{"formula": "Mo3Co3Al2", "sg": "R32", "xc": "N12", "mean atomic volume [Å3/atom]": 13.1}
{"formula": "LaNi₇O₁₂", "sg": "Im3̄, cubic", "xc": "r2SCAN meta-GGA", "mean atomic volume [Å3/atom]": 9.4}
{"formula": "Ti₂AsPSe₈", "sg": "C2/m, monoclinic", "case": "under biaxial strain of -3.6% in the (001) plane, other dimensions fixed", "xc": "DFT-LDA", "DOS within ~0.4 eV of EF [states/eV per atom]": 0.367}
{"formula": "MgV2S4", "sg": "Fd-3m", "case": "spins parallel", "xc": "r2SCAN meta-GGA", "mean atomic volume [Å3/atom]": 19.1}
{"formula": "Cu₃Se₂", "sg": "R32, rhombohedral", "xc": "DFT-LDA", "DOS within ~0.2 eV of EF [states/eV per atom]": 0.867}
{"formula": "TaAsSe", "sg": "Immm, orthorhombic", "case": "in the unit cell of TaAsTe", "xc": "r²SCAN+SOC", "DOS within ~0.2 eV of EF [states/eV per atom]": 0.474}
{"formula": "Ag₂CdGeS₃Te", "sg": "Pm, monoclinic", "xc": "r2SCAN meta-GGA", "mh* (harmonic average over directions) [mₑ]": 0.714, "energy relative to the ordered Cm structure [meV/atom]": 3.802}
{"formula": "NbWFe₂Co₈", "sg": "P4̄m2, tetragonal", "case": "(100) in-plane biaxial strain of +1.5%", "xc": "CHGNet 0.3.0 (machine-learned potential)", "E_strained − E_unstrained [meV/atom]": 5.478, "mean biaxial stress (tension positive) [GPa]": 4.883}
{"formula": "CrMn2Co", "sg": "Fm-3m", "case": "+1.6% biaxial strain in the (110) plane", "xc": "DFT (PBEsol)", "remark": "doubtful", "mL (most magnetic element) [Bohr magnetons]": 0.013, "E_strained − E_unstrained [meV/atom]": 6.371, "mean biaxial stress (tension positive) [GPa]": 5.762}
{"formula": "Al₂NiCu₂", "sg": "I4/mmm, tetragonal", "xc": "r2SCAN meta-GGA", "DOS within ~0.2 eV of EF [states/eV per atom]": 0.289}
{"formula": "hafnium triselenide", "sg": "Cmcm, orthorhombic", "case": "(010) in-plane biaxial strain of +0.5%", "xc": "HSE06+D3", "calculated electronic band gap [eV]": 0.94, "experiment": "unstrained HfSe3 (ZrSe3 type, P21/m): optical gap = 1.02 eV (diffuse reflectance spectroscopy)"}
{"formula": "VCu₃", "sg": "Fm3̄m, cubic", "xc": "r2SCAN meta-GGA", "DOS within ~0.2 eV of EF [states/eV per atom]": 0.534, "⟨vF⟩ [10⁵ m/s]": 2.936, "Voigt–Reuss–Hill shear modulus [GPa]": 58.92, "VRH-averaged elastic modulus E [GPa]": 159.4, "elastic tensor component C11 [GPa]": 200.6, "elastic tensor component C12 [GPa]": 170.3}